Calculated properties

Compound; Symmetry; System; Functional; Remark; Result
Rb3K2AuBi2; No. 166; neutral vacant Au site, 32-atom supercell; r2SCAN; -; "net μ_spin per cell 0.999 μ_B; largest on-site spin moment 0.171 μ_B"
AgInS2; Pna21; -; vdW-DF2; doubtful: it includes the strain energy of another functional's geometry; ΔE_f -0.51 eV atom⁻¹
NiAuSnSb; No. 156; (11-20)-oriented surface, 10.3 Å thin film; HSE06; -; theoretical bandgap energy 0.00 eV
La3CuSiSe7; No. 173; -; HSE06; -; "theoretical max. energy gap near E_F 2.339 eV; theoretical E_gap (HOMO-LUMO) 2.339 eV"
Ta5Mo2; No. 12; (001)-oriented surface, 21.5 Å thin film; TASK; -; DOS within ~0.2 eV of E_F 0.749 states/eV per atom
BaIr4In6; No. 121; -; PBEsol; -; "DOS within ~0.4 eV of E_F 0.669 states/eV per atom; Hill-averaged shear modulus G_H 33.56 GPa; Hill-averaged Young's modulus 91.52 GPa; c11 151.4 GPa; c12 87.47 GPa; c13 90.93 GPa"
MnGaGe; P4/nmm; V substituting for Ga, 1 in 8; PBEsol+DMFT; -; "largest screened d-shell local moment in the paramagnetic phase 2.638 μ_B; maximum equal-time d-shell moment 3.044 μ_B"
In7GaP4As4; No. 25; neutral antisite In on the P sublattice (next to 1 Ga and 3 In), pure-element reservoirs, 32-atom supercell; HSE06; doubtful: it includes the strain energy of another functional's geometry; defect formation energy 2.78 eV
YFe2O4; P2/m; Co substituting for Fe, 1 in 8; r2SCAN; -; "lattice parameter along the a axis 5.985 Å; lattice constant b 3.493 Å; lattice constant c 8.538 Å; average nearest-neighbor distance at the 5-coordinate dopant site 2.057 Å; relative change in volume per atom -0.058 %"
In2TeSe; No. 166; neutral vacant Te site, pure-element reservoirs, 28-atom supercell; r2SCAN+D3(BJ); doubtful: it includes the strain energy of another functional's geometry; defect formation energy 1.43 eV
Sn4PbSe5S; No. 12; -; optB88-vdW; doubtful: it includes the strain energy of another functional's geometry; ΔE_f -0.47 eV atom⁻¹
Cd8SSe7; No. 156; Zn incorporated on the Cd sublattice (site 7 of 8), substituted fraction x = 1/24; PBEsol; -; substitutional energy -0.19 eV